Calculated properties

compound, space group, case, theory, result
Mn2VGa, P4/mmm, -, DFT-r2SCAN, modulus of elasticity in shear 72 GPa; elastic modulus 175 GPa
CaCo12B6, R-3m, no spin, DFT-r2SCAN, incompressibility 230 GPa
TlSr2IrO6, P-1, -, DFT-r2SCAN, maximum local magnetic moment 0.83 μ_B; spontaneous magnetization 0.00 T
BaCuB2O5, C2, -, r2SCAN+U+rVV10, mass per unit volume 4.34 g/cc; signed distance to the hull of all other phases (positive above) 27 meV per atom